AsBiSb (space group C2/m, monoclinic) was studied in r2SCAN+rVV10, where its Bi 6s contribution to N(E_F) in states per eV per Bi atom equals 0.012, its Bi 6p contribution to N(E_F) in states per eV per Bi atom equals 0.12, its Sb 5s contribution to N(E_F) in states per eV per Sb atom equals 0.021, its Sb 5p contribution to N(E_F) in states per eV per Sb atom equals 0.082, its As 4s contribution to N(E_F) in states per eV per As atom equals 0.025 and its As 4p contribution to N(E_F) in states per eV per As atom equals 0.066.